Calculated properties

When ordered Mg0.6Zn0.4Se0.4Te0.6 (Imm2) (in the Cd3Zn2Se2Te3 lattice) is calculated with DFT-r2SCAN, the average nearest-neighbor distance is 2.663 angstrom and the mean Mg-site bond distance (CN = 4) is 2.766 angstrom.